Simulation summary

Compound, Symmetry, Case, Functional, Remark, Highest optical phonon frequency at Γ [cm^-1], experiment
BeZn4S4Te, R3m, -, MACE-MPA-0 (machine-learned potential), without LO-TO splitting, 536, -
SrCaSb₂O₄Cl₂, "Amm2, orthorhombic", -, DFT-LDA, without LO-TO splitting, 593, -
NbPdSi, P63/mmc, -, HSE06 hybrid DFT, without LO-TO splitting, 341, -
YCd₂PO₆, "R3̄, rhombohedral", -, HSE06 hybrid DFT, without LO-TO splitting, 818, -
Mg₂SnSiN₄, "I4̄2m, tetragonal", "-4.5% uniaxial strain along [100], other dimensions held", r2SCAN+D3(BJ), without LO-TO splitting, 846, -
SrOs₂O₆, "P3̄1m, trigonal", -, r2SCAN meta-GGA, without LO-TO splitting, 671, -
AuAlI₄, "I4̄, tetragonal", -, N12, without LO-TO splitting, 327, -
Mg₂Ir₂P, "P4/mbm, tetragonal", -, PET-OMat-S (machine-learned potential), without LO-TO splitting, 399, -
WSTe, "R3m, rhombohedral", +2% biaxial strain in the (0001) plane, rVV10, without LO-TO splitting, 370, -
L12 Mn3Ge, Pm-3m, -, DFT (PBEsol), without LO-TO splitting, 306, -
hexagonal C40 titanium disilicide, -, -, PET-MAD-S 1.6 (machine-learned potential), without LO-TO splitting, 386, -
Tl₄Au₄Se₂TeS, "Imm2, orthorhombic", -, r2SCAN meta-GGA, without LO-TO splitting, 319, -
Ba₂Sr₂P₂O, "I4/mmm, tetragonal", -, HSE06 hybrid DFT, without LO-TO splitting, 337, -
Ta₅Fe, "Cmmm, orthorhombic", -, DFT (PBEsol), without LO-TO splitting, 196, -
LaRh₂Si₂C, "I4/mmm, tetragonal", on the lattice of LaRh2Si2N, HSE06 hybrid DFT, without LO-TO splitting, 1137, -
TiZr₂, "P6/mmm, hexagonal", -, DFT (PBEsol), without LO-TO splitting, 174, -
tetragonal CHN, "I4mm, tetragonal", at 6 GPa, r2SCAN+D3(BJ), without LO-TO splitting, 3159, -
CdHgZn2S4, Cm, at 2 GPa, DFT (PBEsol), without LO-TO splitting, 330, -
carbon ditelluride (CTe₂), "R3̄c, rhombohedral", -, optPBE-vdW, without LO-TO splitting, 1087, -
Ba2Sc2O5, P4/mmm, at 9 GPa, HSE06 hybrid DFT, without LO-TO splitting, 802, -
F, Cmce, at 2 GPa, HSE06+D3, without LO-TO splitting, 1097, -
ScInSnAl, "Pmmm, orthorhombic", -, r2SCAN meta-GGA, without LO-TO splitting, 228, -
ZrAsSe, "Immm, orthorhombic", -, DFT (PBEsol), without LO-TO splitting, 257, -
1T-hafnium diselenide, -, +1.5% shear strain between [1-100] and [0001], DFT-LDA, without LO-TO splitting, 220, -
Ba₂GaNbO₆, "Fm3̄m, cubic", +1.5% biaxial strain in the (111) plane, r2SCAN meta-GGA, without LO-TO splitting, 744, -
Ba2NiLi, R3m, -, DFT (PBEsol), without LO-TO splitting, 340, -
Pt5Zn, P4/mmm, -, PET-OMat-S (machine-learned potential), without LO-TO splitting, 206, -
CaMg₂H₆, "P4/mmm, tetragonal", +1.6% biaxial strain in the (110) plane, DFT (PBEsol), without LO-TO splitting, 1638, -
LaAuTe2, C2/m, -, DFT (PBEsol), without LO-TO splitting, 179, -
YNbO4, P2/c, at 5 GPa, DFT (PBEsol), without LO-TO splitting, 806, "YNbO4 (M fergusonite (monoclinic), C2/c) at ambient pressure: highest zone-centre phonon 832 cm⁻¹ (Raman-active modes only, Raman spectroscopy)"
BaCuGe3, I4mm, -, MACE-MPA-0 (machine-learned potential), without LO-TO splitting, 169, -
In2GaAlAs3P, Cm, +1% biaxial strain in the (001) plane, DFT (PBEsol), without LO-TO splitting, 342, -